Calculations on a surface Ti atom (bonded to 5 N, and to F of the adsorbate; 0.1 Å below the adsorbate-free surface's top heavy atom; one of 4 alike) beside intact adsorbed TaF5 on bare TiN(100) (coverage 0.86 per nm²) with r2SCAN ΔSCF on r2SCAN+rVV10 geometries (remark: its lab check passed, but had no case like this; its calibration, in a metal, may not carry over) yield a core-level Ti 2p3/2 binding energy (from the Fermi level, calibrated to one measured line) of 454.84 eV.
With PBEsol ΔSCF on r2SCAN+rVV10 geometries, we obtain for a surface Ti atom (bonded to H and 9 Ti; 0.1 Å below the adsorbate-free surface's top heavy atom) beside reacted hexafluoroacetylacetone (enol) (split into C5HF4O2 (on Ti), 2 × F (on Ti) and H (on Ti)) on adsorbate-free Ti(0001) (coverage 0.84 per nm²) (remark: its lab check passed, but had no case like this; other products may be lower) a core-level Ti 2p3/2 binding energy (from the Fermi level, calibrated to one measured line) of 453.56 eV and a core-level Ti 2p3/2 binding-energy shift (relative to the substrate's own line) of -0.18 eV.